Computed values

Within r²SCAN, Ti6Ge5 in Ibam (face: (0 1 0), rich: Ge) is found to have a minimum surface energy among (010) terminations at the Ge-rich end of the chemical potential range of 1.08 J/m2.